First-principles data

Task: estimate the r2SCAN+rVV10 result for trigonal Ni2In3(0001) on top of cubic AgCl(111).
Answer: d_min (film–substrate) 2.55 Å and interface dipole -0.96 eV

Task: estimate the r2SCAN+rVV10 result for orthorhombic AuSn4(010) on top of tetragonal Na4OI2(001).
Answer: d_min (film–substrate) 3.22 Å and interface dipole 0.18 eV

Q: What does r2SCAN+rVV10 give for hexagonal Cr2AlC(0001) on top of cubic In2O3(100)?
A: The d_min (film–substrate) is 1.88 Å.

Task: estimate the r2SCAN+rVV10 result for monoclinic CuAl(11-2) on top of cubic BN(110).
Answer: d_min (film–substrate) 2.00 Å and interface dipole -0.53 eV

Task: estimate the r2SCAN+rVV10 result for tetragonal FeNi(001) on top of tetragonal Ba2ZnN2(001).
Answer: d_min (film–substrate) 3.08 Å and interface dipole 2.79 eV

Task: estimate the r2SCAN+rVV10 result for tetragonal Pt2Si(101) on top of orthorhombic YF3(101).
Answer: d_min (film–substrate) 2.54 Å and interface dipole 0.29 eV

Q: What does r2SCAN+rVV10 give for tetragonal WSi2(110) on top of trigonal Pr2O3(0001)?
A: The d_min (film–substrate) is 1.77 Å and the interface dipole is 1.61 eV.

Q: What does r2SCAN+rVV10 give for tetragonal TiAlN2(001) [rock salt (100)] on top of rhombohedral Bi4Te3(10-11)?
A: The d_min (film–substrate) is 2.72 Å and the interface dipole is -2.98 eV.